First-principles data

When a B-on-C substitution (BC) in Si2CGe in R3m (1-in-7 replacement) is calculated with PW91, the density of states within about 0.4 eV of the Fermi energy is 0.198 states/eV per atom.
When a neutral Ge vacancy (next to 2 Ge, 1 Mo, 3 Si and 4 W) in W2Mo2Ge3Si5 in Pm (24-atom cell) is calculated with PBE, the density of states within about 0.4 eV of the Fermi energy is 0.384 states/eV per atom.
We ran r2SCAN on a neutral vacancy on the Pt sublattice (VPt) (next to 6 Ga and 7 Pt) in Pt5Ga3 in Cmmm (simulation box of 32 atoms) and found that its density of states within about 0.4 eV of the Fermi energy is 0.296 states/eV per atom.
We ran PBEsol on a Nb-on-Hf substitution (NbHf) in ordered Hf0.5Ti0.5N in P4/mmm (1-in-8 replacement) and found that its density of states within about 0.4 eV of the Fermi energy is 0.383 states/eV per atom.
When a W-on-Mo substitution (WMo) (7-fold site) in TiMoP in Pmn2_1 (25% W doping) is calculated with AM05, the density of states within about 0.4 eV of the Fermi energy is 0.557 states/eV per atom.
We ran LDA on KMo2AgC2 in P-6m2 and found that its density of states within about 0.4 eV of the Fermi energy is 0.693 states/eV per atom.
When a P-on-Ge substitution (PGe) in half-Heusler LiAlGe (1-in-16 replacement) is calculated with WC, the density of states within about 0.4 eV of the Fermi energy is 0.096 states/eV per atom.
When a neutral Nb vacancy in NbMoAlC in P-6m2 (32-atom cell) is calculated with LAK, the density of states within about 0.4 eV of the Fermi energy is 0.443 states/eV per atom.
We ran LDA on a neutral vacancy on the Si sublattice (VSi) (site 3 of 4) in SnSi4CGe4 in Cm (simulation box of 30 atoms) and found that its density of states within about 0.4 eV of the Fermi energy is 0.155 states/eV per atom.
We ran PBE on WTaTe4 in P-6m2 and found that its density of states within about 0.4 eV of the Fermi energy is 0.433 states/eV per atom.
When AuCdSb in F-43m is calculated with PBEsol (remark: doubtful), the density of states within about 0.4 eV of the Fermi energy is 0.357 states/eV per atom.
We ran LDA on neutral W on the Ta site (WTa) in TaWS4 in P-6m2 (simulation box of 24 atoms) and found that its density of states within about 0.4 eV of the Fermi energy is 0.274 states/eV per atom.
When Mn2CoNiAl2Si2 in P-4m2 is calculated with PBE, the density of states within about 0.4 eV of the Fermi energy is 0.448 states/eV per atom and the mixing energy relative to MnCoAlSi and MnNiAlSi in the F-43m structure is -22.62 meV per atom.
When a neutral vacancy on the Ge sublattice (VGe) (site 3 of 7) in Ge7C in P3m1 (simulation box of 32 atoms) is calculated with revTPSS, the density of states within about 0.4 eV of the Fermi energy is 0.238 states/eV per atom.
We ran r2SCAN on a neutral N-on-C antisite in Nb3CN2 in P-6m2 (24-atom cell) and found that its density of states within about 0.4 eV of the Fermi energy is 0.331 states/eV per atom.
We ran r2SCAN on ordered LuSe0.5S0.5 in P4/mmm and found that its density of states within about 0.4 eV of the Fermi energy is 0.400 states/eV per atom and its mixing energy relative to LuS and LuSe in the Fm-3m structure is 28.20 meV per atom.
We ran r2SCAN on a neutral vacancy on the Ta sublattice (VTa) (site 2 of 2) in ordered Ta0.8Nb0.2N in P-6m2 (simulation box of 40 atoms) and found that its density of states within about 0.4 eV of the Fermi energy is 0.176 states/eV per atom.
When ZrTiSi4 in Pm is calculated with r2SCAN, the density of states within about 0.4 eV of the Fermi energy is 0.245 states/eV per atom.
We ran PBE on a Zr-on-Hf substitution (ZrHf) in TiHfNbC3 in P3m1 (25% Zr doping) and found that its density of states within about 0.4 eV of the Fermi energy is 0.265 states/eV per atom.
We ran PBEsol on a Ta-on-Nb substitution (TaNb) (next to 2 C and 4 N) in Ti3Nb2CN4 in Cm (1-in-6 replacement) and found that its density of states within about 0.4 eV of the Fermi energy is 0.398 states/eV per atom.
When Bi substituting for Hf (site 2 of 4) in Hf4TiC2N3 in Cm (1 in 12) is calculated with r2SCAN, the density of states within about 0.4 eV of the Fermi energy is 0.268 states/eV per atom.
When B substituting for N (next to 3 Hf and 3 Zr) in Hf2Zr2TiN5 in R-3m (20% B) is calculated with PBEsol, the density of states within about 0.4 eV of the Fermi energy is 0.405 states/eV per atom.
We ran PBE+rVV10L on Ta2NbWAl12 in Pmmm and found that its density of states within about 0.4 eV of the Fermi energy is 0.241 states/eV per atom.
We ran PBEsol on a La-on-Ti substitution (LaTi) in Ti3AlC in Pm-3m (1-in-24 replacement) and found that its density of states within about 0.4 eV of the Fermi energy is 0.659 states/eV per atom.